rVV10 gives P2S3 (space group P-1) (remark: doubtful) a m_e* of 0.99 m_e.
PBEsol predicts that Mg2TaN3 (space group No. 15) has a m_e* of 0.58 m_e.
vdW-DF gives BaSrAsBr (space group R3m) a m_e* of 0.26 m_e.
r2SCAN gives Sc2SSe2 (space group C2/m) (remark: doubtful) a m_e* of 0.44 m_e.
r2SCAN predicts that HfTi2Os3Al6 (space group No. 44) (remark: doubtful) has a m_e* of 0.33 m_e.
r2SCAN gives Al4PAsSb2 (space group I-4) a m_e* of 0.32 m_e.
AM05 gives GaAl2N2As (space group P21) a m_e* of 0.19 m_e.
HLE16 gives Pb3HgSeTe3 (space group Amm2) (remark: doubtful) a m_e* of 0.33 m_e.